Simulation summary

According to ωB97M-V//r²SCAN+rVV10, the reaction O-H* + O-SnCl3* → (O)2SnCl2* + HCl (later ligand exchange; following O-H* + SnCl4 → O-SnCl3* + HCl; the grafted Sn is bonded to one O and one OH of the surface) on amorphous SiO2 with 4.1 OH per nm² (1.45 nm² cell) (remark: r2SCAN+rVV10 missed its lab check on barriers; one patch of a glass that a learned potential made) has a reaction barrier of 1.04 eV, a reverse activation energy from the adsorbed products of 0.44 eV and an overall barrier height, largest energy difference between any state and a later, higher one, counting desorption of 1.04 eV.
According to r²SCAN with semicore states, an O atom (bonded to 3 In and 1 Ga at 1.89 to 2.23 Å) in amorphous In-Ga-Zn-O (In:Ga:Zn = 2:3:1) (non-defective cell, melt-quench realization 3) (remark: such values missed their lab check; a learned potential made the glass) has a ¹⁷O quadrupole coupling C_Q (eQV_zz/h) of -2.53 MHz.
According to LAK on r²SCAN geometries, a Ga atom (bonded to 4 O; 3.74 Å from the defect) at an O vacancy (charge +2; the missing O was bonded to 3 Ga; nearest metals Ga at 2.4 Å, Ga at 2.7 Å, Ga at 2.8 Å, Ga at 3.0 Å and Ga at 3.0 Å) in Ga2O3 (amorphous) (remark: such values missed their lab check; a learned potential made the glass) has a quadrupole interaction constant C_Q of the ⁷¹Ga nucleus of -9.1 MHz.
At the r²SCAN+rVV10 level, the band of the bend of OH bonded to Ga (the higher in wavenumber of 2 such; one mode per cell) at the reacting site before the step O-ZrCl3* + H2O → O-ZrCl2(OH)* + HCl (earlier: ZrCl4 binds at O-H and loses Cl as HCl) on a-InGaZnO4 surface at a coverage of 6.9 OH/nm² (slab model with a cell area of 1.2 nm²) (remark: such values missed their lab check in r2SCAN+rVV10; one small patch, and a learned potential made the glass; other bonds also changed, which the equation doesn't show) shows a harmonic frequency of 1004 cm⁻¹ and a harmonic freq. (deuterated, H → D) of 742 cm⁻¹.
At the PBEsol ΔSCF on r²SCAN+rVV10 geometries level, a surface Ti atom (bonded to 5 O, and to F of the adsorbate; 1.6 Å below the adsorbate-free surface's top heavy atom; one of 2 alike) beside intact adsorbed ClF3 on hydroxylated anatase TiO2(001), with 4.7 terminal OH per nm² (coverage 0.78 per nm²) (remark: its lab check passed, but had no case like this; the real surface's full reconstruction is left out; partly dissociated, with a bond stretched by over 18%; its calibration, in a metal, may not carry over; less sure for a transition metal in a compound) shows an E_B(Ti 2p3/2) (adsorbate-free surface E_vac = 0, calibrated to one experimental line) of 463.15 eV.
At the r²SCAN+rVV10 level, a 6-atom Mo cluster on bare α-MoO3(010) (lowest form found, unreacted with the surface) (remark: this method missed its lab check; an atom lies within the surface; includes a change of depth between the clusters; a larger cell may hold a lower, longer shape) shows an energy to split into supported clusters of 4 and 2 atoms of -1.15 eV.
According to a collision-limit estimate on r²SCAN-D4//PBE0-D3(BJ), the gas-phase reaction TaMe5 → TaMe4 + Me (remark: not checked against measurements) has a log₁₀ of the upper-bound high-pressure-limit rate coefficient in s⁻¹ at 200 °C of -5.4, a log₁₀ of the upper-bound high-pressure-limit rate coefficient in s⁻¹ at 300 °C of -1.2 and a log₁₀ of the upper-bound high-pressure-limit rate coefficient in s⁻¹ at 400 °C of 1.7.
At the HSE06 hybrid DFT level, the aluminum-lutetium pair (Al_Hf–Lu_Hf) in monoclinic hafnium oxide (charge -1, spin 1/2, about C1 symmetry, nucleus: Hf with 7 O at 2.02 to 2.30 Å, 2.14 Å from the atom with the most spin) (remark: this charge is never the stable one) shows a ∫(ρ↑ − ρ↓) dV over the atom's Voronoi cell of -0.017 electrons, a site-projected net spin of s character (PAW sphere) of -0.001 electrons, an integrated p spin density inside the atomic PAW sphere of -0.001 electrons and a d-orbital spin population in the atom's PAW sphere of -0.017 electrons.
At the r²SCAN-D4/SMD//B3LYP-D4 level, the aqueous cleavage of the Ge-Ge bond of Ge(OH)2F-GeH3 (a cluster model of germanium) by HF (3 further explicit waters, etchant at 1 mol/L, associative path) (remark: this method missed its lab check; ωB97M-V's barriers for Ge and SiGe are far above those from measured etch rates) shows a Gibbs free energy of activation ΔG‡ at 25 °C for the greatest climb from the reactants or any previously reached minimum of 162.8 kJ/mol and a log10 of the Eyring rate constant per bond (s⁻¹) at 25 °C and 1 M etchant of -15.7.
At the rev-vdW-DF2 level, N2H4 adsorbed on Rh(100) shows a ΔE_ZPE,ads of 0.08 eV, a net QTAIM charge on the adsorbate of 0.24 e, an adsorbate-induced work function change, one adsorbate per 1.16 nm² of -1.25 eV and an ω_max of the adsorbate (harmonic) of 3354 cm⁻¹.
At the HSE06 ΔSCF level, an O atom (bonded to 2 Al at 1.71 to 1.76 Å with an angle of 128°; 3.6 Å from the defect's centre; 3.6 Å into the amorphous Al2O3 from the other interface) at an O vacancy (charge -2; 4.4 Å into the amorphous Al2O3 from the interface) in a stack of amorphous Al2O3/amorphous SiO2 heterostructure (remark: atoms' shifts narrowly missed their lab check; one small model of the interface; includes a wider rearrangement of the stack) shows an O 1s BE shift vs. the same atom without the defect of -2.47 eV.
According to harmonic transition-state theory on RPBE//rev-vdW-DF2, the reaction Mo(Cp)* → Mo(cyclo[CCHCHCHCH])* + H* on Si-terminated Mo5Si3(110) has a log10 of the rate constant of the forward reaction in s⁻¹ at 200 °C of -4.1, a log10 of the rate constant of the forward reaction in s⁻¹ at 300 °C of -1.2, a log10 of the rate constant of the forward reaction in s⁻¹ at 400 °C of 0.8 and a base-10 logarithm of the per-site reverse rate constant in s⁻¹ at 300 °C and unit coverages of 6.5.